Crystal; Space group; Method; Remark; Total energy with respect to the Cmce structure [meV/atom]
CS₂ (carbon disulphide); #205; rVV10; -; 1323
Br (bromine); #139; r2SCAN+D3(BJ); doubtful; 212.7
CO₂ (carbon dioxide); #60; DFT (LDA); -; 5.24
γ-iron disilicide; -; optB88-vdW; doubtful: it includes the strain energy of another functional's geometry; 166.0